DFT results

Sc2CuS3Se (space group P-6m2) (-1.5% uniaxial strain parallel to [11-20]) was studied in PBE+D3(BJ), where its magnetic moment equals 0.05 μB per atom.